* rhombohedral InB<sub>3</sub>As<sub>4</sub> (R3m, No. 160), at 10 GPa: PBEsol+SOC calculated band gap 0.00 eV
* orthorhombic Na<sub>2</sub>PtSe<sub>2</sub> (Cmc2<sub>1</sub>, No. 36), +2.4% uniaxial strain along [010], other dimensions held: GW (G0W0@r2SCAN) calculated band gap 2.09 eV
* Be2Si2BiSb3 (C2): HISS+SOC calculated band gap 0.74 eV
* GaHCl (I4/mmm): WC calculated band gap 2.73 eV
* tetragonal IrWO<sub>5</sub> (I4mm, No. 107): hybrid DFT (HSE06) calculated band gap 0.00 eV
* rhombohedral BaCuAs<sub>2</sub> (R-3m, No. 166): hybrid DFT (HSE06) calculated band gap 0.00 eV
* rhombohedral Y<sub>2</sub>O<sub>3</sub> (yttrium sesquioxide) (R-3c, No. 167): hybrid DFT (HSE06) calculated band gap 6.10 eV [measured: Y2O3 (cubic, Ia-3): band gap = 5.6 eV]
* monoclinic Be<sub>4</sub>Si<sub>3</sub>CN<sub>8</sub> (C2, No. 5), -3.6% uniaxial strain along [001]: hybrid DFT (HSE06) calculated band gap 4.98 eV